DFT (r2SCAN) gives NaV2O4 (#59) (remark: the magnetic order is undecided) a magnetic moment per atom of 0.4 μB per atom. DFT (r2SCAN) predicts that α-MnBi has a magnetic moment per atom of 2.0 μB per atom. Measurements on MnBi (P63/mmc) find a saturation moment per atom of 1.98 μB (NiAs type, annealed above 200 C). r²SCAN+rVV10 predicts that Ca2InTaO6 (P21/c) has a magnetic moment per atom of 0.0 μB per atom. r²SCAN+rVV10 gives AgGaSnS4 (#82) a magnetic moment per atom of 0.0 μB per atom. DFT (r2SCAN) gives YFeAl4 (#51) a magnetic moment per atom of 0.0 μB per atom. r²SCAN+rVV10 predicts that rhombohedral Sb2Se3 has a magnetic moment per atom of 0.0 μB per atom. DFT (r2SCAN) predicts that Tl2Te3 (#15) has a magnetic moment per atom of 0.0 μB per atom. HSE06+D3 predicts that SnAsSe (#52) has a magnetic moment per atom of 0.0 μB per atom.